Simulation summary

compound, symmetry, functional, average volume per atom [Å3/atom]
Zr3Mn2Cu, Cmmm, PBEsol, 16